First-principles data

According to r²SCAN+U+rVV10, CsRbCoI4 (space group P2_1/m) has a number of electrons in occupied 5p states per Cs atom of 6.0, a barycentre of the filled part of the Cs 5p band referenced to the valence band edge Ev of -7.38 eV, a number of electrons in occupied 4p states per Rb atom of 6.0, a barycentre of the filled part of the Rb 4p band referenced to the valence band edge Ev of -9.90 eV, a number of electrons in occupied 3d states per Co atom of 7.4 and a barycentre of the filled part of the Co 3d band referenced to the valence band edge Ev of -3.49 eV.

According to r2SCAN, Ti4NbS8 (space group R-3m) has a number of electrons in occupied 3d states per Ti atom of 2.8, an occupied Ti 3d band centre relative to EF of -3.44 eV, a number of electrons in occupied 4d states per Nb atom of 4.1, a number of electrons in occupied 3p states per S atom of 4.6 and an occupied S 3p band centre relative to EF of -4.26 eV.

According to r²SCAN+rVV10, BiIrCl6 (space group C2) has a number of electrons in occupied 6s states per Bi atom of 2.0, a barycentre of the filled part of the Bi 6s band referenced to the valence band edge Ev of -10.07 eV, a number of electrons in occupied 6p states per Bi atom of 1.8, a number of electrons in occupied 5d states per Ir atom of 7.4, a barycentre of the filled part of the Ir 5d band referenced to the valence band edge Ev of -2.45 eV and a number of electrons in occupied 3p states per Cl atom of 5.3.

At the r²SCAN+rVV10 level, ordered K0.5Na0.5HgBr3 (space group R-3) shows a number of electrons in occupied 3p states per K atom of 6.0, a barycentre of the filled part of the K 3p band referenced to the valence band edge Ev of -11.51 eV, a number of electrons in occupied 5d states per Hg atom of 10, a barycentre of the filled part of the Hg 5d band referenced to the valence band edge Ev of -5.42 eV, a number of electrons in occupied 4p states per Br atom of 5.6 and a barycentre of the filled part of the Br 4p band referenced to the valence band edge Ev of -1.00 eV.